We ran transition-state theory on optB88-vdW//r2SCAN+rVV10 on 1,2,4-triazole adsorbed on OH-terminated amorphous HfO2 (6.7 OH nm⁻²) (1.19 nm² surface unit cell, gas-phase pressure of 10 Pa) (remark: not checked against measurements; one patch of a glass that a learned potential made) and found that its log10 of the equilibrium fractional coverage by the intact molecule, ignoring reactions (250 °C) is -0.2. We ran transition-state theory on HSE06-D3(BJ)//r2SCAN+rVV10 on HfCl4 adsorbed on a full inhibitor layer of butyltrihydroxysilane (bound by Si(nBu)(OH)3 + NH2* → SiC4H11O3* + NH3; 3.4 per nm²) on amorphous Si3N4 with 4.3 NH2 and 4.3 NH per 100 Å² of surface (surface cell area 1.16 nm²) (remark: not checked against measurements; it binds more strongly between the inhibitors; one patch of a glass that a learned potential made; rates may be too high at low temperature; the slab has a lower form; with estimated vibrations) and found that its Arrhenius activation energy of molecular desorption (250 °C) is 1.04 eV, its log10 of the rate constant of molecular desorption in s⁻¹ (150 °C) is 6.4, its log10 of the rate constant of molecular desorption in s⁻¹ (250 °C) is 8.7 and its log10 of the rate constant of molecular desorption in s⁻¹ (350 °C) is 10.4. We ran HSE on V_O near the a-HfO2/a-InGa3Zn2O8 interface (site with 1 Ga, 1 Hf and 1 Zn neighbors in amorphous InGa3Zn2O8, 0.7 Å away from interface 2) (remark: one site in one model; this method missed its lab check) and found that its isotropic Ga-69 hyperfine coupling of the atom with the most spin (charge state +1) is 3013.5 MHz. We ran RPBE on C diffusion along the Σ5 (310)[001] symmetric tilt grain boundary in bcc Mo (remark: the same calculation in r2SCAN missed its lab check) and found that its energy of the substitutional C above the most stable state of C there is 2.14 eV and its energy of the interstitial C above the most stable state of C there is 0.00 eV. When NEt3 adsorbed on Si(100)-(2×1), with one Cl on each dimer atom (non-dissociative adsorption, θ = 0.85 nm⁻²) is calculated with r2SCAN+rVV10 (remark: not checked against measurements), the adsorption energy (negative if bound) is -0.43 eV. We ran HSE06-D3//r2SCAN+rVV10 on XeF2/InP(110), clean surface (coverage 0.68 per nm², reacted: split into Xe (unbound), F (on P) and F (on In), 2 Xe-F bonds opened) (remark: the same calculation in r2SCAN+rVV10 missed its lab check; other products may be lower) and found that its reactive adsorption energy from the gas (negative if exothermic) is -5.23 eV. We ran PBEsol ΔSCF on r2SCAN+rVV10 geometries on the β-Ga2O3 (010) surface without adsorbates (remark: its lab check passed, but had no case like this; the surface is metastable, as it has a lower form; its calibration, in a metal, may not carry over) and found that its core-level Ga 2p3/2 binding energy (interior line, about 4 Å deep, from the vacuum level, calibrated to one measured line) is 1122.89 eV. We ran r²SCAN on a Ga atom (bonded to 5 O; 3.64 Å from the defect) at an O vacancy holding one H (charge +1; as H on metal; the missing O was bonded to 1 In, 1 Ga and 1 Zn; nearest metals Ga at 1.8 Å, Zn at 2.1 Å, In at 2.4 Å, Zn at 3.0 Å and Ga at 3.5 Å) in amorphous InGaZnO4 (remark: such values missed their lab check; a learned potential made the glass; includes a lasting rearrangement of the glass) and found that its quadrupole coupling C_Q of ⁷¹Ga is -13.4 MHz and its field-gradient asymmetry η is 0.07. We ran r²SCAN on interstitial C in monoclinic ZrO2 in P21/c (charge +2, C1 symmetry) and found that its mean distance from C to 2 O neighbours (for the defect's C) is 1.316 Å and its net spin moment is 0 μB. When gaseous InCl2(NMe2) (name: dichloro(dimethylamido)indium) is calculated with ωB97M-V//ωB97X-D3(BJ), the In 5s share of the extra electron's orbital in the relaxed anion is 34 %, the In 5p share of the extra electron's orbital in the relaxed anion is 22 %, the Cl 3p share of the extra electron's orbital in the relaxed anion is 17 %, the N 2p share of the extra electron's orbital in the relaxed anion is 15 %, the share of the extra electron's orbital in the relaxed anion that lies outside the free atoms' occupied shells is 6 % and the root-mean-square radius of the extra electron's orbital in the relaxed anion is 2.2 Å. When the reactant complex of the gas-phase reaction Zr(N(CH3)2)4 + cyclo[OSiH2OSiH2] → Zr(OSiH2OSiH2N(CH3)2)(N(CH3)2)3 (singlet; second reactant: a molecular model of a siloxane ring of two Si; surface modeled: silica) is calculated with ωB97X-D3(BJ), the Si-N distance (bond that the reaction forms) is 1.93 Å and the Si-N Mayer bond order (bond that the reaction forms) is 0.66. When one hydrogen atom captured by a single vacancy in iridium in Fm-3m (H adjacent to 3 Ir) is calculated with r²SCAN, the Bader charge of H is -0.05 e and the Bader volume of H is 3.4 Å³. We ran RPBE//rev-vdW-DF2 on atomic Rh adsorbed on Rh(111) precovered with 7.9 CO per nm² (1.01 nm² cell) (remark: the same calculation in rev-vdW-DF2 missed its lab check on clean surfaces) and found that its formation energy (against Rh(s)) is 1.58 eV and its change in adsorption energy from the clean surface (positive if weaker) is 0.22 eV. We ran r2SCAN+rVV10 on a cluster of 5 Au atoms on the bare ZrN(100) surface (putative global minimum, unreacted with the surface) (remark: this method missed its lab check; a larger cell may hold a lower, longer shape; the program warned about an electronic state) and found that its energy to detach one atom as an isolated adatom is -0.02 eV. We ran transition-state theory on optB88-vdW//r2SCAN+rVV10 on the reaction pyrrole → NC4H4* + H* (by N-H scission) on clean W(110) (1.13 nm² surface unit cell, gas-phase pressure of 10 Pa) (remark: r2SCAN+rVV10 missed its lab check on sticking probabilities; assumes that the H is carried off; with estimated vibrations) and found that its log10 of the net rate per site in s⁻¹, ignoring competing reactions (150 °C) is 2.3, its log10 of the net rate per site in s⁻¹, ignoring competing reactions (250 °C) is 4.1, its log10 of the net rate per site in s⁻¹, ignoring competing reactions (350 °C) is 4.4 and its log10 of the net rate per site in s⁻¹, ignoring competing reactions (450 °C) is 4.4. When the gas-phase dissociation GaMe(AsH3)⁻ → Ga(AsH3) + CH3⁻ is calculated with ωB97M-V//ωB97X-D3(BJ) (remark: not checked against measurements; more diffuse functions might bind the anion more; the ion is at best metastable), the dissociation energy at 0 K is 2.52 eV. When an In atom (bonded to 6 O; 2.66 Å from the defect) at interstitial H (charge +1; as a hydroxyl; nearest metals In at 2.7 Å, In at 2.7 Å, In at 2.8 Å, In at 3.0 Å and In at 3.1 Å) in amorphous In-Ga-Zn-O (In:Ga:Zn = 4:1:1) is calculated with r²SCAN (remark: such values missed their lab check, which had only other elements; a learned potential made the glass; the structure isn't a minimum in HSE06; includes a lasting rearrangement of the glass), the quadrupole coupling C_Q of ¹¹⁵In is 146 MHz and the field-gradient asymmetry η is 0.69. We ran r²SCAN on the H-H pair (H_i–H_i) in tungstenite (tungsten disulfide) in P6_3/mmc (2H polytype, at the measured lattice, charge 0, C2h symmetry, local vibrational mode: the 3rd highest of 5, mainly a rattling of the whole H2 molecule) and found that its share of the mode's kinetic energy (on one of the defect's two H) is 0.45, its share of the mode's kinetic energy (on the other of the defect's two H) is 0.45 and its angle of the motion from the c axis (for one of the defect's two H) is 85 degrees. We ran transition-state theory on r2SCAN+rVV10 on HfCl4 adsorbed on a full inhibitor layer of trichloro(propyl)silane (bound by Si(nPr)Cl3 → SiC3H7Cl* + 2 Cl*; 1.3 per nm²), less one molecule per cell, on clean Ru(0001) (1.57 nm² surface unit cell, gas-phase pressure of 10 Pa) (remark: not checked against measurements; with estimated vibrations) and found that its log10 of the equilibrium fractional coverage by the intact molecule, ignoring reactions (250 °C) is 0.0. We ran harmonic transition-state theory on RPBE//rev-vdW-DF2 on the Langmuir-Hinshelwood step O* + C5H5* → OH* + cyclo[CCHCHCHCH]* on the (111) facet of Ni and found that its log10 of the forward rate constant in s⁻¹ (200 °C, per site at unit coverages) is -2.5, its log10 of the forward rate constant in s⁻¹ (300 °C, per site at unit coverages) is 0.2, its log10 of the forward rate constant in s⁻¹ (400 °C, per site at unit coverages) is 2.2 and its log10 of the backward rate constant in s⁻¹ (300 °C, per site at unit coverages) is 7.8. When an In atom (bonded to 6 O; 3.70 Å from the defect) at an O vacancy (charge +2; the missing O was bonded to 2 In and 2 Zn; nearest metals Zn at 1.9 Å, In at 2.2 Å, In at 2.3 Å, Zn at 2.6 Å and Ga at 3.2 Å) in amorphous In-Ga-Zn-O (In:Ga:Zn = 5:1:6) is calculated with r²SCAN (remark: such values missed their lab check, which had only other elements; a learned potential made the glass), the quadrupole coupling C_Q of ¹¹⁵In is -135 MHz and the field-gradient asymmetry η is 0.71. When the reaction [WO2(OH)2(H2O)2] + C3H4O4 ⇌ [WO2(C3H3O4)(OH)(H2O)] + 2 H2O in aqueous solution (ligand, in any protonation state: malonate) is calculated with LC-ωPBE-D3(BJ)/SMD//B3LYP-D4 with no outer waters (remark: not checked against measurements, and ωB97M-V/SMD's mean absolute error on binding constants is 8.1 log units), the log10 of the equilibrium constant at 25 °C is 2.2. When m-ZrO2 (space group P21/c) with substitutional Al at 6.25% and Sc at 6.25% of cation sites plus charge-compensating vacancies at 3.12% of O sites (zero stress, one Zr28Al2Sc2O62 special quasirandom structure (SQS)) is calculated with r2SCAN+rVV10 (remark: not checked against measurements), the mean optical permittivity is 4.72. We ran r2SCAN+rVV10 on tetragonal-phase (P4mm) PbTiO3(001) with RuO2-terminated SrRuO3(001) top and bottom contacts shorted together (25 cation planes thick, ending in PbO, cubic perovskite SrRuO3 strained to fit the film, abrupt single-domain model, planes counted from the interface that the polarization points away from) (remark: not checked against measurements) and found that its out-of-plane polar cation-anion offset in cation plane 1 is 0.36 Å, its out-of-plane polar cation-anion offset in cation plane 2 is 0.27 Å, its out-of-plane polar cation-anion offset in cation plane 3 is 0.37 Å, its out-of-plane polar cation-anion offset in cation plane 4 is 0.29 Å, its out-of-plane polar cation-anion offset in cation plane 5 is 0.37 Å and its out-of-plane polar cation-anion offset in cation plane 6 is 0.29 Å.